DFT results

Calculations on O3 adsorbed on Ge(111), with one H on each top Ge atom (coverage 0.80 per nm², reacted: split into O (on Ge) and O2 (on Ge), 1 O-O bond opened) with rev-vdW-DF2//r²SCAN+rVV10 (remark: not checked against measurements; other products may be lower) yield an E_ads for reactive adsorption from the gas phase (negative if exothermic) of -4.28 eV.

Calculations on the surface step CH2* + O* → CH* + OH* on the (100) face of iridium with harmonic transition-state theory on r²SCAN+rVV10//rev-vdW-DF2 (remark: the same calculation in rev-vdW-DF2 missed its lab check on barriers; a lower minimum lies just before the saddle) yield a log₁₀(k1/s⁻¹), forward step, per site with θ = 1 for each adsorbed reactant, T = 200 °C of 8.0, a log₁₀(k1/s⁻¹), forward step, per site with θ = 1 for each adsorbed reactant, T = 300 °C of 8.8 and a log₁₀(k1/s⁻¹), forward step, per site with θ = 1 for each adsorbed reactant, T = 400 °C of 9.4.

Calculations on neutral Si–Ge bond hydrolysis in SiH2(GeH3)–GeH3 (SiGe cluster model) in water (1 extra explicit H2O, pure water, direct path, no adduct) with ωB97M-V/C-PCM//B3LYP-D4 (remark: this method missed its lab check; ωB97M-V's barriers for Ge and SiGe are far above those from measured etch rates) yield a Gibbs free energy of activation ΔG‡ at 25 °C for the greatest climb from the reactants or any previously reached minimum of 143.4 kJ/mol and a log10 of the Eyring rate constant per bond (s⁻¹) in pure water at 25 °C of -12.3.

With RPBE//rev-vdW-DF2, we obtain for Al(CH3CH(CH2)CH3)3 adsorbed on Al/Sc-terminated Al3Sc(111) precovered with 5.4 I per nm² (surface cell area 2.03 nm²) (remark: the same calculation in rev-vdW-DF2 missed its lab check on clean surfaces) a surface binding energy of the adsorbate, Eb (negative if bound) of 0.70 eV.

Calculations on an isolated Ag adatom at the A-type step (square microfacet) of Zn(0001) with GGA-PBEsol (remark: the same calculation in r2SCAN+rVV10 missed its lab check on metal adatoms) yield an adsorption energy at the step foot, relative to the free atom (negative = bound) of -2.833 eV.

Calculations on Te migration by the vacancy mechanism in zinc-blende GaAs (F-43m) (path: the lowest for long-range travel, on As's site, paired with a vacancy of As, charge -2) with GGA-PBEsol (remark: a rival form or path lies close; the same calculation in r2SCAN missed its lab check) yield a migration volume ΔVm = ∂Em/∂P of -8.7 Å3, a biaxial strain sensitivity of the activation energy for migration, (001) plane, tension positive, signed minimum over orientations of -48 meV/%, a strain derivative of the migration barrier for biaxial strain in the (001) plane (tensile positive), maximum over orientations of 118 meV/%, a minimum strain derivative of the migration barrier over orientations, uniaxial stress along [110] (tensile strain positive) of -96 meV/% and a maximum strain derivative of the migration barrier over orientations, uniaxial stress along [110] (tensile strain positive) of 138 meV/%.

Calculations on the reaction O-SnI3* + H2O → O-SnI2(OH)* + HI (co-reactant's ligand exchange; following O-H* + SnI4 → O-SnI3* + HI; the grafted Sn is bonded to one O and one OH of the surface) on hydroxylated rutile SnO2(110), with 4.7 terminal OH and 4.7 bridging OH per nm² (1.29 nm² supercell) with transition-state theory on r²SCAN+rVV10 (remark: this method missed its lab check on barriers; sensitive to the slab's thickness; the products lie above the transition state; the saddle may be that of another motion) yield a common logarithm of the rate coefficient in s⁻¹ for reaction from the adsorbed state at T = 300 °C of 4.6 and a common logarithm of the rate coefficient in s⁻¹ for reaction from the adsorbed state at T = 400 °C of 6.0.

Calculations on a W(Al) center in ordered Ga0.5Al0.5Sb (P-4m2) (ordered alloy) with r²SCAN+rVV10 (remark: the spin is unsure) yield an unpaired electron count at charge +1 of 2, an unpaired electron count at charge -1 of 0.0 and a m_loc(W), q = +1, PAW-sphere projection of 1.70 μ_B.

Calculations on an O atom (neighbours Ga at 2.11 Å (which has 5 O), In at 2.16 Å (5 O), In at 2.18 Å (5 O), In at 2.20 Å (6 O); 3.09 Å from the defect) at an O vacancy (charge +2; the missing O was bonded to 1 Ga and 2 Zn; nearest metals Zn at 2.1 Å, Ga at 2.1 Å, Zn at 2.9 Å, In at 2.9 Å and Ga at 3.1 Å) in a-InGaZnO4 cooled at a rate of 3 × 10¹² K/s (convolved with a 1 eV broadening function, energies calibrated on the observed peak of ZnO) with r²SCAN with half a core hole (remark: such values missed their lab check; a learned potential made the glass; includes a lasting rearrangement of the glass) yield a photon energy at which the O K-edge absorption cross section first reaches 0.25 Mb of 531.41 eV, an O K-edge XAS centroid (528–548 eV) of 538.64 eV, an energy of the 1st of 3 peaks in the oxygen K-edge X-ray absorption spectrum of 533.4 eV, an energy of the 2nd of 3 peaks in the O K-edge XANES of 539.5 eV and a hν at O K-edge XAS peak 3 of 3 of 546.8 eV.

Calculations on the first intermediate in the aqueous cleavage of the Si-O bond of Si(OH)3-OSi(CH3)3 (a cluster model of a silylated oxide or low-k film) by water (3 further explicit waters, in pure water, associative path; at this point: adduct) with ωB97M-V/SMD//B3LYP-D4 yield a Si–O(leaving group) Wiberg bond index of 0.59, an IAO atomic charge at the Si centre of 1.86 e and an IAO charge on the leaving O of -1.03 e.

With ωB97M-V/SMD//B3LYP-D4, we obtain for Si-Ge bond oxidation in SiGe (modeled as a SiF3-Ge(GeH3)3 cluster) by peracetic acid (PAA) in aqueous solution (stepwise oxidative pathway, 1 M etchant, 3 added explicit waters) (remark: this method missed its lab check) an electronic energy ΔE of the prereaction complex referenced to the free reactants of -36.7 kJ/mol, an electronic energy of TS1 (Si–O bond formation and H transfer) relative to the separated reactants of -21.2 kJ/mol, an electronic energy change from the separated reactants to the first intermediate (adduct) of -39.8 kJ/mol, an electronic energy at the second saddle point (forming Si···O bond) with the separated reactants taken as zero of -15.2 kJ/mol, an electronic energy of the second intermediate (adduct) relative to the isolated reactants of -45.9 kJ/mol and an electronic energy of the third transition state relative to the separated reactants (Ge-O forms, Si-Ge breaks and O-O breaks) of -23.1 kJ/mol.

With HSE06 on r²SCAN+rVV10 geometries, we obtain for one monolayer of SnGeS2 in the SnS structure type, oriented with Ge,S above and Sn,S below (relaxed from a polar initial structure) (remark: not checked against measurements) a calculated VBM–CBM gap of 2.04 eV.

Calculations on C on Si's site next to Cl on C's site in 4H-SiC (P63mc) (4H polytype, charge 0, spin 1/2, on the hexagonal site of C and the quasi-cubic site of Si, about Cs symmetry, nucleus: Si with 4 C at 1.88 to 1.91 Å and 1 Si at 2.65 Å, 2.65 Å from the atom with the most spin, mean of 2 alike) with HSE (remark: the isotropic part lacks core polarization) yield an isotropic HFCC of ²⁹Si of -20.6 MHz and a ²⁹Si dipolar hyperfine coupling T (A∥ = a_iso + 2T) of -1.24 MHz.

With HSE06 on r²SCAN geometries, we obtain for an O atom (bonded to 1 In and 2 Ga; 2.87 Å from the defect) at an O vacancy (charge +2; the missing O was bonded to 3 Ga; nearest metals Ga at 2.1 Å, Ga at 2.3 Å, Ga at 2.7 Å, Ga at 2.7 Å and Ga at 3.8 Å) in amorphous In-Ga mixed oxide with a molar In-to-Ga ratio of 1:5 (remark: such values missed their lab check; a learned potential made the glass; the sign means little, as η is near 1) a ¹⁷O quadrupole coupling constant (C_Q) of 5.68 MHz.

Calculations on chd adsorbed on Ru(0001) precovered with 1.3 dmbd per nm² (1.59 nm² cell, chd: 1,3-cyclohexadiene, dmbd: 2,3-dimethylbutadiene) with RPBE//rev-vdW-DF2 (remark: the same calculation in rev-vdW-DF2 missed its lab check on clean surfaces) yield a surface binding energy of the adsorbate, Eb (negative if bound) of -0.35 eV.

Calculations on a F(O)-Y(Hf) pair in hafnium(IV) silicate (I4_1/amd) (charge 0, atom: Y with 7 O at 2.15 to 2.39 Å and 1 F at 2.32 Å, part of the defect) with r²SCAN yield a ground-state partial charge on yttrium from Bader analysis of 2.29 e.

With harmonic transition-state theory on rev-vdW-DF2, we obtain for the decomposition of chemisorbed or physisorbed PF3 to surface-bound PF2 and F on Co/Si-terminated CoSi2(110) (remark: this method missed its lab check on barriers) a log10 k_fwd (s⁻¹) at 200 °C of 3.6, a log10 k_fwd (s⁻¹) at 300 °C of 5.1, a log10 k_fwd (s⁻¹) at 400 °C of 6.3, a log10 kb (s⁻¹ per site, unit coverages) at 300 °C of 5.2 and a reactive sticking coefficient at 300 °C (log10) of -0.1.

With r²SCAN + harmonic transition-state theory, we obtain for an N vacancy near the heterointerface of Al0.5Ga0.5N grown pseudomorphically on GaN(0001) (1.6 Å into the GaN from interface 1, the Ga face, (0001), of GaN against Al0.5Ga0.5N, total charge +2, reaction: H in the N vacancy → the vacancy + H on a nearby anion) (remark: one path at one site in one model; only H's modes are counted; no tunnelling; not checked against measurements) a forward-rate isotope ratio, H over D, at T = 125 °C of 1.1, a forward-rate isotope ratio, H over D, at T = 400 °C of 1.3, a reverse H/D kinetic isotope effect at 125 °C of 4.0 and a reverse H/D kinetic isotope effect at 400 °C of 2.4.

With HSE06+rVV10 on r²SCAN+rVV10 geometries, we obtain for one Sc atom on substrate-free monolayer 1H-WSe2 with an isolated O_Se point defect in the top Se sublayer (adsorption from the upper side, 81 sheet atoms per supercell) an E_HOMO vs. vacuum level on the side with the atom of -3.90 eV and a lowest unoccupied molecular orbital (LUMO) energy with respect to the vacuum on the atom's side of the sheet of -3.29 eV.

Calculations on an O atom (bonded to 4 In; 2.47 Å from the defect) at an O vacancy holding one H (charge -1; as H on metal; the missing O was bonded to 3 In and 1 Ga; nearest metals Ga at 1.6 Å, In at 1.8 Å, In at 2.3 Å, In at 2.7 Å and In at 3.4 Å) in amorphous In-Ga-Zn oxide (In:Ga:Zn = 3:1:1) with r²SCAN (remark: such values missed their lab check; a learned potential made the glass; metals trap two of the electrons, and in HSE06 such forms are almost never as stable as charge +1) yield a ¹⁷O quadrupole coupling constant (C_Q) of 2.81 MHz and an asymmetry ηQ of the quadrupole coupling tensor of 0.34.

Calculations on a 5-atom Nb cluster on α-cristobalite SiO2(101) with 2.4 OSiMe3 and 2.4 OH per nm² (unreacted with the surface) with rev-vdW-DF2 (remark: the same calculation in r2SCAN+rVV10 missed its lab check; may include a change of the surface itself; an atom lies within the surface; the two forms lie at unlike depths, so it's no preference of shape; rests on an intact structure that is metastable against reacting with the surface; the flat form isn't level) yield a ΔE(upright or heaped − flat-lying) of -2.12 eV.

With HSE, we obtain for C substituting for O, with H added, near the a-HfO2/a-InGa3Zn2O8 interface (in the amorphous InGa3Zn2O8, 1.9 Å away from interface 1) (remark: one site in one model; one charge is only metastable; the passivant doesn't stay bonded at the defect; includes a wider rearrangement of the stack; a lower state of another sort isn't counted; its depth differs with its charge; this method missed its lab check) a thermodynamic charge-state transition energy (+3/+2) measured from the valence band top of amorphous InGa3Zn2O8 of 4.48 eV.

Calculations on HfO2:Y (Pca2₁, 6.25% cation-site substitution, 1.56% of O sites vacant for charge balance) (on a (111) polar-phase template at -1% epitaxial strain, in its own energetically favored orientation, one Hf30Y2O63 quasirandom configuration) with r²SCAN (remark: not checked against measurements) yield a shortest lattice parameter of the pseudocubic cell of 5.040 Å, an intermediate edge length of the pseudocubic cell of 5.070 Å and a maximum pseudocubic lattice parameter of 5.234 Å.

Calculations on a P(N)-F(i) pair in gallium mononitride (charge -1, Cs symmetry, local vibrational mode: the 8th highest of 9, in a phonon gap) with r²SCAN (remark: its lab check passed, but had no case like this; the structure may be metastable in r2SCAN) yield a mode frequency (harmonic) of 418 cm-1.

Calculations on a single Au adatom on a 3% biaxially stretched Au(111) surface with r²SCAN+rVV10 yield a nearest-neighbour distance to Au at the saddle point for the most facile hop of 2.62 Å, a transition-state height above the clean surface's topmost atom, for the lowest-barrier hop of 1.85 Å, a Bader charge in the transition state (TS) of the easiest hop of -0.11 e and a Hirshfeld spin moment (absolute value) of the diffusing adatom at the top of the lowest hopping barrier of 0.00 μ_B.

Calculations on the band of the scissor of NH2 bonded to Al and Hf (one mode per cell) at the reacting site after the step N-H* + N-Hf(NH2)3* → (N)2Hf(NH2)2* + NH3 (earlier: HfCl4 binds at N-H and loses Cl as HCl, then NH3 replaces the grafted group's Cl with NH2, releasing HCl (three times)) on AlN(10-10) slab with a single H adsorbed on every top-layer N and a single NH2 on every top-layer Al (cell area 0.9 nm²) with rev-vdW-DF2 (remark: the product may have lower forms) yield a harmonic normal-mode frequency of 1431 cm-1.

With GGA-PBEsol, we obtain for a Sb(Co) center in cobalt metal (Fm-3m) (remark: the same calculation in RPBE missed its lab check) a one third of the trace of the isotropic elastic dipole tensor, Tr(P)/3 (positive if the defect expands the lattice) of 11.5 eV.

Calculations on Se on O's site in beta-Ga2O3 (C2/m) (on the O site with 3 Ga neighbours at a mean 1.91 Å, net spin 1 μB at charge +3 and 0 μB at charge +2) with HISS (remark: one charge is never the lowest (negative U); the host also self-traps holes; such values missed their lab check) yield a vertical photoluminescence energy for hole capture at charge +2 of 0.10 eV and a vertical absorption energy for exciting a valence band electron to the defect at charge +3 of 2.58 eV.

Calculations on the recoil ejection of HfF2 from the surface of (-111) surface of monoclinic HfO2, originally clean, then F-substituted (O replaced by 2 F, 10.7 per nm²) (outward momentum normal to the surface imparted to the entire HfF2 moiety, attached via 4 Hf–F bonds with its Hf lying 1.63 Å beneath the topmost atom, 1.31 nm² simulation cell, 0 K) with r²SCAN+rVV10 on r²SCAN geometries (remark: not checked against measurements) yield a neutral HfF2 removal energy at frozen geometry of 16.02 eV.

Calculations on a regular As-As bond near the Al2O3/As-terminated GaAs(001) interface (1.0 Å into the GaAs from interface 1, the upper As-terminated (001) face of GaAs against Al2O3, total charge 0, reaction: among the atoms of As-As + HF, a step that breaks As-H and forms As-H) with r²SCAN+rVV10 (remark: one path at one site in one model; not checked against measurements) yield a ΔE_rxn of 0.59 eV.

Calculations on a C(i)-V(Al) pair in Al-W compound Al5W (P6_322) (Al vacancy at Wyckoff 2b) with RPBE (remark: not checked against measurements) yield a defect formation energy relative to the lowest-energy C site at the Al-rich limit where a native defect becomes spontaneous of 1.26 eV, a defect formation energy relative to the lowest-energy C site at the W-rich limit where a native defect becomes spontaneous of 0.78 eV and a formation energy above that of the most favorable C site, for chemical potentials at the middle of their allowed range of 1.02 eV.

With rev-vdW-DF2, we obtain for SiH3SiHSiH3 adsorbed on the Ni/Si-terminated (111) surface of NiSi at an acetylacetonate precoverage of 1.9 nm⁻² (1.54 nm² cell, acac: acetylacetonate) a net atoms-in-molecules (AIM) charge of the adsorbate of -0.10 e, a ΔΦ_ads of 0.06 eV and a top harmonic vibrational frequency of the adsorbed species of 2188 cm-1.